Computed values

[HSE06 hybrid DFT] TiWGeSi3 (P4/mmm, tetragonal): formation energy per atom = -0.32 eV/atom